Computed values

alpha-BaZr(PO4)2(101) (space group C2/m), outermost layer O, subsurface O and 2 O
functional: r2SCAN
calculated energy gap at the surface: 4.21 eV

orthorhombic CsZn2HP2O8(010) (space group Cmce), outermost layer half a plane of CsH, subsurface O
functional: r2SCAN
calculated energy gap at the surface: 4.45 eV

monoclinic Na2CoGeO4(010) (space group Pc), outermost layer O, subsurface NaCo, O and O
functional: r2SCAN+U
calculated energy gap at the surface: 2.33 eV

zavaritskite (BiOF) (space group P4/nmm), (001) surface, ending in F over Bi
functional: r2SCAN
calculated energy gap at the surface: 3.77 eV

alpha-sodium alanate(101), outermost layer Na, subsurface H
functional: r2SCAN
calculated energy gap at the surface: 5.21 eV

Ba3Sn2O7 (space group I4/mmm), (100) surface, ending in Ba3Sn2O7 over Ba3Sn2O7
functional: r2SCAN
calculated energy gap at the surface: 1.62 eV

stannite Cu2HgGeS4(101), outermost layer half a plane of Hg, subsurface S
functional: r2SCAN
calculated energy gap at the surface: 0.31 eV

monoclinic KMnF4·H2O(10-1) (space group C2/c), outermost layer H, subsurface HO
functional: r2SCAN+U
calculated energy gap at the surface: 2.00 eV

AgMg2InSe4 (space group I-42m), (001) surface, ending in half a plane of Mg over 2 Se
functional: r2SCAN+rVV10
calculated energy gap at the surface: 1.26 eV

tetragonal calcium iron oxide (CaFeO2) (space group P-42_1m), (110) facet, outermost layer half a plane of Fe, subsurface O
functional: r2SCAN+U
calculated energy gap at the surface: 2.28 eV

orthorhombic potassium difluorophosphate (KPO2F2) (space group Pnma), (001) facet, outermost layer 2 F, subsurface K
functional: r2SCAN
calculated energy gap at the surface: 6.23 eV

tetragonal silver zinc gallium sulfide (AgZn2GaS4) (space group I-42m), (101) facet, outermost layer half a plane of Ag, subsurface S
functional: r2SCAN
calculated energy gap at the surface: 2.04 eV